{"formula": "clean NiSi(010) slab (Miller indices referred to the Pnma cell with b shortest)", "case": "surface Ni atom (bonded to 4 Si, and to Cl of the adsorbate; 0.2 Å above the adsorbate-free surface's top heavy atom) beside intact adsorbed GaCl3, coverage 0.89 per nm²", "xc": "RPBE ΔSCF on r2SCAN+rVV10 geometries", "remark": "its lab check passed, but had no case like this; the thin slab distorts; the surface is metastable, as it has a lower form; partly dissociated, with a bond stretched by over 18%; at best metastable, as a reacted form is lower", "Ni 2p3/2 BE shift from the substrate signal [eV]": -0.81}